Simulation summary

Formula; System; Functional; Remark; Harmonic Gibbs free energy of adsorption at 10 Pa and 200 °C [eV]; Harmonic Gibbs free energy of adsorption at 10 Pa and 300 °C [eV]; Harmonic Gibbs free energy of adsorption at 10 Pa and 400 °C [eV]
Al(CH3COCHCOCH3)Cl₂ on the Al-terminated (101̄1) facet of Ni₂Al₃; acac: acetylacetonate; optB88-vdW//rev-vdW-DF2; the same calculation in rev-vdW-DF2 missed its lab check on binding energies; -1.45; -1.13; -0.82
Rh(EtCp)(chd) adsorbed on Rh(100); chd: 1,3-cyclohexadiene; optB88-vdW//rev-vdW-DF2; the same calculation in rev-vdW-DF2 missed its lab check on binding energies; -0.57; -0.30; -0.02
Al(N(CH3)2)2(acac) adsorbed on Al-terminated NiAl(100); acac: acetylacetonate; RPBE//rev-vdW-DF2; the same calculation in rev-vdW-DF2 missed its lab check on binding energies; 0.12; 0.48; 0.84